Task: estimate the r2SCAN molecular dynamics result for the recoil ejection of Cu from the surface of surface obtained by adding 9.1 O atoms per nm² to bare Cu(111) (kick along the outward normal to the Cu atom, which has 6 Cu-Cu and 2 Cu-O bonds to the surface and lies 0.75 Å below the highest atom, 0.66 nm² cell at 0 K, one trajectory after a recoil of 7.825 eV) (remark: may be off, as the trajectory didn't conserve energy well).
Answer: m(Cu) within the atomic spheres at t = 108.06 fs 0.20 μB, m(Cu) within the atomic spheres at t = 135.06 fs 0.28 μB and m(Cu) within the atomic spheres at t = 162.06 fs 0.39 μB